Computed values

- Ag2CdSTe in P3m1: PET-OMat-S (machine-learned potential) (remark: without LO-TO splitting) highest zone-center phonon 252 cm⁻¹